DFT results

At the PBEsol ΔSCF on r2SCAN+rVV10 geometries level, a C atom (bonded to F and 2 C) of intact adsorbed hexafluorobutadiene on uncovered, distorted (100) face of TaN in its cubic phase (0.65 nm⁻² coverage) (remark: its lab check passed, but had no case like this; the thin slab distorts; the surface is metastable, as it has a lower form; the slab is probably too thin, so it may be 0.4 eV off; at best metastable, as a reacted form is lower) shows a C 1s BE (vs. EF, one-point calibration to experiment) of 286.87 eV.